DFT results

Calculations on MnFePt3Ni3 [P4mm, #99] with r2SCAN meta-GGA yield a calculated VBM–CBM gap of 0.00 eV.

With MACE-MPA-0 (machine-learned potential), we obtain for HfSi4C5 [I-4, #82] a V/N of 11.6 Å3/atom.

With DFT (PBE), we obtain for Ca4Co4Si3 [C2/c, #15] a V/N of 17.9 Å3/atom.

With PBE+D3(BJ), we obtain for ZnSnN2 [P-6m2, #187] a crystal density of 5.912 g/cc, an avg. NN distance r_NN of 1.993 Å, an a of 3.452 Å, a lattice constant c of 5.774 Å and a mean distance between the tin site and the 3 closest atoms of 1.993 Å.

With MACE-MPA-0 (machine-learned potential), we obtain for Sc6InN7 [C2/m, #12] (shear strain of +4.5% between the [010] and [100] directions) a strain-induced change in total energy of 11.58 meV atom⁻¹ and a shearing stress of 7.079 GPa.

With DFT-LDA, we obtain for Ba2BiTaO6 [P4/mmm, #123] (at 16 gigapascals) an a of 4.117 Å, a lattice constant c of 8.230 Å, a crystal density of 9.054 g/cc, an avg. NN distance r_NN of 2.178 Å, a shortest O–X distance (X in the first shell) of 1.895 Å and a longest O–neighbour distance in the first coordination sphere of 2.058 Å.

Calculations on AgInBr2 [P-3m1, #164] ((0001) plane strained biaxially by +3%) with optB88-vdW yield a V/N of 29.8 Å3/atom.

Calculations on Ga3AlAs4 [Cm, #8] with DFT-LDA yield a calculated VBM–CBM gap of 0.63 eV. Experiment gives Ga0.75Al0.25As (alloy, F-43m) a band gap of 1.81 eV (film, 300 K, direct, reflectivity).

With DFT (PBEsol), we obtain for MgZnSi2O6 [Cm] (+2% uniaxial strain along [010]) an a of 12.60 Å, a b of 2.956 Å, a lattice constant c of 5.601 Å, a crystal density of 3.915 g/cc, an avg. NN distance r_NN of 1.711 Å and a shortest Si–X distance (X in the first shell) of 1.603 Å.

With PW91, we obtain for Ga2AlAs3 [Cm, #8] (uniaxial strain ∥ [100]: -1.5%) a CBM effective mass of 0.04 m₀.

With DFT (PBE), we obtain for PdIn [Pm-3m] a V/N of 18.3 Å3/atom.

Calculations on InGa2AlAs4 [R3m, #160] with PET-MAD-S 1.6 (machine-learned potential) yield an enthalpy of formation of -0.45 eV atom⁻¹.

Calculations on a sheet of NbSe2 (-0.75% biaxial strain in its plane) with r2SCAN meta-GGA yield a WF of 5.69 eV.

With DFT (PBEsol), we obtain for Pb3Si2C3 [Pm, #6] an average distance from the Pb site to the atoms in its nearest-neighbour shell of 2.548 Å.

With DFT (PBE), we obtain for Ni3BSi [I4/mcm] a V/N of 10.7 Å3/atom.

With DFT-LDA, we obtain for GeBiSb3Te7 [P3m1, #156] a V/N of 30.7 Å3/atom.

With r2SCAN+rVV10, we obtain for LaAlO3 [Imma, #74] a calculated direct band gap of 4.364 eV. Experiment gives LaAlO3 (perovskite, R-3c) a band gap of 5.6 eV.

With PET-OMat-S (machine-learned potential), we obtain for CrTiVN3 [P3m1, #156] a second-order elastic constant C44 of 161.2 GPa, a Hill-averaged Poisson ratio of 0.275, a longitudinal sound velocity v_l (polycrystalline) of 8.458 km s⁻¹, a S-wave velocity of the polycrystalline material of 4.714 km s⁻¹ and a Debye temperature Θ_D from the average sound velocity of 750.7 K.

Calculations on Se [P3121, #152] (uniaxial strain ∥ [11-20]: +2%) with r2SCAN+D3(BJ) yield a strain-induced change in total energy of 0.176 meV atom⁻¹ and a σ_uniaxial (tensile > 0) of 0.189 GPa.

Calculations on RbNi4Sn6 [Fddd] with DFT (PBE) yield a V/N of 20.9 Å3/atom.

With DFT (PBEsol), we obtain for CoNiIn [P3m1, #156] ((0001) plane strained biaxially by +1%) an average DOS within approximately ±0.2 eV of the Fermi level of 1.040 states/eV per atom, a spin polarization near E_F of -47.52 %, a highest spin magnetic moment among all atomic sites of 1.056 μB, a strain-induced change in total energy of 2.549 meV atom⁻¹ and an avg. in-plane stress (+ = tension) of 3.214 GPa.

Calculations on La3TiAl2O9 [Cmmm, #65] ((001) plane strained biaxially by +1.6%) with DFT-LDA yield a total magnetic moment per atom of 0.05 μB/atom.

With PBE+U, we obtain for Sr4ScMn2O9 [Fmm2, #42] a total magnetic moment per atom of 0.44 μB/atom.

Calculations on δ3-MoN (under uniaxial strain of +3% in the [0001] direction, other dimensions fixed) with MACE-MPA-0 (machine-learned potential) (remark: doubtful) yield a strain-induced change in total energy of 21.80 meV atom⁻¹ and a σ_uniaxial (tensile > 0) of 22.74 GPa.